First-principles data

Compound; Symmetry; Case; Theory; Remark; Result
2×1 reconstruction of clean Si0.25Ge0.75(001); -; "band of the twist of SiH2 bonded to C and Si (mixed with the bend of SiH bonded to two Ge and Si; rock of CH3 bonded to Si; one mode per cell) at the reacting site after the step SiH3CH3(g) → SiH2CH3* + H* (at the two atoms of one dimer (bare Si and bare Si)), 2.5 nm² per periodic cell"; r2SCAN+rVV10; "not checked against measurements; the product may have lower forms"; infrared intensity (per cell, field normal to the surface) 0.0 km/mol
interstitial Na in amorphous Ru70Ta30; -; relaxed from the largest voids, site-averaged; RPBE on r2SCAN geometries; "the same calculation in r2SCAN missed its lab check; a learned potential made the glass; some hops end in hardly any well; a lower path may be missing; single hops understate the barrier to diffusion"; barrier of the easiest single hop 1.66 eV
one N atom replacing one O atom in amorphous Ga-Zn oxide (Ga:Zn atomic ratio 2:1); -; on a host O site, original nearest neighbours Ga (1.82 Å), Ga (1.95 Å) and Zn (1.98 Å); HSE06; "a learned potential made the glass; not checked against measurements, and a related check on crystals missed; one site in one model"; "reaction energy of filling the O vacancy (negative if favourable) (from ½N2, charge 0 when empty and -1 when filled, Fermi level at the conduction band minimum) -0.20 eV; reaction energy of filling the O vacancy (negative if favourable) (from ½N2, charge +2 when empty and -1 when filled, Fermi level at the conduction band minimum) -1.04 eV"
(101) surface of α-cristobalite SiO2 with 4.9 Q³ silanols/nm²; -; "band of the Si-O stretch of O bonded to Hf and Si (mixed with the Hf-O stretch of O bonded to Hf and Si; one mode per cell) at the reacting site after the step O-H* + Hf(MeCp)2Me(OMe) → O-Hf(MeCp)Me(OMe)* + MeCpH, 1.6 nm² per periodic cell"; rev-vdW-DF2; the product may have lower forms; mean length of the stretching bonds 1.611 Å
bare monoclinic HfO2(001); -; Si atom (bonded to 3 Cl and Si) of intact adsorbed Si2Cl6, coverage 0.95 per nm²; HSE06 ΔSCF on r2SCAN+rVV10 geometries; "its lab check passed, but had no case like this; the surface is metastable, as it has a lower form; at best metastable, as a reacted form is lower"; core-level Si 2p3/2 binding energy (from the vacuum level of the adsorbate-free surface, calibrated to one measured line) 107.60 eV
reaction Ir(EtCp)(cod)* → Ir(cyclo[C(CHCH3)CHCHCHCH])(cod)* + H* on Ir(211) precovered with 1.1 (EtCp) per nm²; -; 1.82 nm² cell, cod: 1,5-cyclooctadiene; r2SCAN+rVV10//rev-vdW-DF2; "the same calculation in rev-vdW-DF2 missed its lab check on clean surfaces' barriers; the layer rearranges into a higher form than its reference, and a lower one may exist; an adsorbate's ring lies on the surface, and has nearly left its metal; the search may have missed a lower arrangement of the layer"; activation barrier from the adsorbed reactant 0.73 eV
polar orthorhombic (Pca21) Hf0.5Zr0.5O2 with Mg on 6.25% of the cation sites and Ta on 12.5% of the cation sites; -; stress-free, one quasi-random Hf13Zr13Ta4Mg2O64 cell, uniform polarization reversal with oxygen crossing the cation planes, through Pbcm; HSE06 on r2SCAN+rVV10 geometries; -; calculated band gap (at the transition state) 4.61 eV
amorphous In-Ga-O with In:Ga = 1:5; -; Ga atom (bonded to 4 O at 1.83 to 1.89 Å), quenched, defect-free, sample ID 8; r²SCAN; "such values missed their lab check; a learned potential made the glass"; "quadrupole coupling C_Q of ⁷¹Ga 29.1 MHz; field-gradient asymmetry η 0.49"
hydroxylated wurtzite ZnO(0001), with 5.6 bridging OH per nm²; -; "In atom (in C4H10In; bonded to 2 C, and to 2 O of the surface) of the adsorbed product of the step O-H* + InEt3 → O-InEt2* + C2H6, coverage 0.92 per nm²"; r2SCAN+rVV10; "the slab has an unscreened polarization field; the product may have lower forms"; "shortest bond length In-C 2.18 Å; longest bond length In-C 2.19 Å; shortest bond length In-O (to the surface) 2.12 Å; longest bond length In-O (to the surface) 2.18 Å; height above the adsorbate-free surface's top heavy atom 1.6 Å"
bare InAs(110) surface; -; "reaction H2O(g) → OH* + H* (dissociative adsorption; OH goes to the In atom and H to the As atom) at two bonded surface atoms (bare In and bare As), in-plane supercell area 1.57 nm²"; r2SCAN+rVV10; -; "zero-point correction to the activation barrier (from the adsorbed state) -0.18 eV; zero-point correction to the transition-state energy (relative to the separated reactants) -0.09 eV; zero-point correction to the adsorption energy before reaction 0.09 eV; zero-point correction to the reaction energy (from the separated reactants to the product) -0.04 eV"
acetic acid adsorbed on 4H-SiC(000-1), with one H on each top C atom; -; adsorbed without dissociation, 1.02/nm²; r2SCAN+rVV10; -; "deformation energy of the surface 0.01 eV; deformation energy of the adsorbate 0.00 eV; interaction energy of the deformed adsorbate and surface -0.30 eV; nonlocal dispersion term of the adsorption energy -0.20 eV"
cubic HfC; #225; germanium diffusion by exchange with a vacancy, substitutional on the C site, paired with V_C; r²SCAN; -; "magnetic moment of Ge (in the lowest state) 0 μB; relaxation volume (in the lowest state) 13.8 Å³; shortest Ge-Hf distance (in the lowest state) 2.47 Å"
the reaction SiCl3F* → SiCl3* + F* on Si-terminated ZrSi2(021) (axes c < a < b); -; -; optB88-vdW//rev-vdW-DF2; not checked against measurements; reaction energy (each species adsorbed separately) -0.97 eV
loss of one I atom from adsorbed SiClI to the Si/Ti-terminated Ti5Si3(0001) surface, leaving SiCl* and I*; -; -; RPBE//rev-vdW-DF2; "not checked against measurements; the program warned about an electronic state"; reaction energy (each species adsorbed separately) -0.71 eV
amorphous TiO2 network; -; reaction Ti-O + CH3OH → Ti-OCH3 + H-O of one molecule with one Ti-O bond, one bond selected for low E_product, r = 1.93 Å, θ(Ti–O–Ti) = 155°, nearest neighbors of attacked Ti: 5 O, of leaving O: 2 Ti; r2SCAN on r2SCAN+rVV10 geometries; "the same calculation in r2SCAN+rVV10 missed its lab check on reaction energies; a learned potential made the glass; other bonds change too; the search is unsure in glasses with a metal; the attacked bond doesn't fully break; includes a lasting rearrangement of the glass"; reaction energy (from the free gas and the empty glass, negative if favourable) 0.30 eV
amorphous In-Ga-O with In:Ga = 1:2; -; "O vacancy holding one H (charge 0; as H on metal; the missing O was bonded to 2 In and 2 Ga; nearest metals Ga at 1.8 Å, In at 2.0 Å, In at 2.3 Å, Ga at 2.5 Å and Ga at 3.7 Å)"; LAK on r2SCAN geometries; "not checked against measurements; a learned potential made the glass; it may ionize in a larger cell; this form is never the stable one in HSE06"; "standard deviation of the whole ESR pattern from In, Ga and H hyperfine splittings 161.5 mT; standard deviation of the whole ESR pattern from In, Ga and H hyperfine splittings (without the nucleus that adds most) 27.0 mT; participation ratio of the spin (as a share of a cell of about 180 atoms) 0.022"
β-Si3N4(0001) with NH2 and NH coverages of 6.0 and 6.0 nm⁻²; -; "band of the bend of NH bonded to two Si (the highest in wavenumber of 4 such; one mode per cell) at the reacting site after the step N-H* + SiCl4 → N-SiCl3* + HCl, 1.5 nm² per periodic cell"; PBEsol; "such values missed their lab check in r2SCAN+rVV10; the product may have lower forms"; harmonic wavenumber 1258 cm-1
amorphous Al2O3 on amorphous In3GaZn2O8; -; "Zn atom (bonded to 2 O at 1.93 to 1.96 Å, 1 Zn at 2.57 Å and 1 Al at 2.64 Å; 1.7 Å from the defect's centre; 0.7 Å into the amorphous In3GaZn2O8 from the interface) at an O vacancy (charge 0; 0.4 Å into the amorphous Al2O3 from the interface) in a stack"; HSE06; one small model of the interface; intrinsic-atomic-orbital (IAO) charge of Zn (ground state) 1.32 e
amorphous phase of In-Ga-Zn-O with 2:3:1 cation stoichiometry; -; O atom (bonded to 2 In and 1 Ga at 1.86 to 2.22 Å), quenched, defect-free, sample ID 4; HSE06 on r2SCAN geometries; "such values missed their lab check; a learned potential made the glass"; quadrupole coupling C_Q of ¹⁷O 3.48 MHz
In replacing Hf near the interface of an amorphous HfO2 layer on amorphous In3GaZn2O8; -; a-HfO2 side, 5.7 Å from interface 1, site with 6 O nearest neighbors; HSE06; one site in one model; "net spin moment (charge state -1) 0.00 μB; length of the In atom's shortest bond, to O (charge state -1) 2.019 Å; intrinsic atomic orbital (IAO) charge of the In atom (charge state -1) 1.17 e"
fully strained Si0.5Ge0.5 epilayer on (001)-oriented silicon; -; "Si atom (bonded to 2 Si at 2.37 Å and 1 Ge at 2.56 Å; 2.0 Å from the defect's centre; 0.8 Å into the Si from the interface) at a Si vacancy (charge 0; 0.7 Å into the Si0.5Ge0.5 from the interface) in a stack"; PBEsol ΔSCF on HSE06 geometries; "atoms' shifts narrowly missed their lab check; one small model of the interface; the frozen core made Si's shifts 12% too large in test molecules"; "core-level Si 2p binding-energy shift (relative to the same atom without the defect) 0.04 eV; initial-state part of the Si 2p shift (relative to the same atom without the defect) 0.44 eV; final-state (screening) part of the Si 2p shift (relative to the same atom without the defect) -0.40 eV"
aqueous oxidation of the Si-B bond of SiH2(OH)-BH3⁻ (a cluster model of boron-doped silicon) by H2O2 with HCl; -; 3 additional explicit water molecules, 1 M preassociated etchant, single-step oxidation; ωB97M-V/SMD//B3LYP-D4; this method missed its lab check; "electronic energy of the reactant complex relative to the separated reactants -50.8 kJ/mol; electronic energy of the transition state relative to the separated reactants (Si-O forms, B-O forms, Si-B breaks, O-O breaks and H transfer) 58.7 kJ/mol; electronic energy of the product complex relative to the separated reactants -566.9 kJ/mol"
the gas-phase reaction Cu(iPr-amd) → Cu + iPr-amd; -; iPr-amd: N,N'-diisopropylacetamidinato; a collision-limit estimate on CCSD(T)//PBE0-D3(BJ); "not checked against measurements; the program warned about an electronic state"; "log10 of an upper bound on the high-pressure rate constant in s⁻¹ (200 °C) -15.3; log10 of an upper bound on the high-pressure rate constant in s⁻¹ (300 °C) -9.6; log10 of an upper bound on the high-pressure rate constant in s⁻¹ (400 °C) -5.6"
amorphous In-Zn-O with In:Zn = 1:2; -; "O atom (bonded to 2 In and 2 Zn; 2.80 Å from the defect) at an O vacancy holding two H (charge +2; as one H on metal and a hydroxyl; the missing O was bonded to 1 In and 3 Zn; nearest metals Zn at 1.9 Å, Zn at 2.0 Å, In at 2.2 Å, Zn at 2.2 Å and Zn at 2.8 Å)"; LAK on r2SCAN geometries; "such values missed their lab check; a learned potential made the glass; the sign means little, as η is near 1"; quadrupole coupling C_Q of ¹⁷O 2.59 MHz